When the reaction C2H5* + H* → C2H6(g) (recombinative desorption) at two bonded surface atoms (Ga-C2H5 and As-H) on otherwise clean 2×2 reconstruction of the GaAs(111)A face (surface supercell of 1.66 nm²) is calculated with HSE06-D3(BJ)//r2SCAN+rVV10 (remark: not checked against measurements), the E_rxn to fully separated products is -0.36 eV, the energy of reaction to the adsorbed products (desorption not included) is -0.65 eV and the desorption energy of the gas-phase product is 0.29 eV.
We ran RPBE//rev-vdW-DF2 on the elementary step SiH3OC(CH3)(CHC(CH3)(O))(ads) → acac(ads) + SiH3(ads) on the Cu(111) surface (acac: acetylacetonate) (remark: not checked against measurements; a lower, chelated state may have been missed) and found that its reaction energy with each species adsorbed separately is -0.07 eV.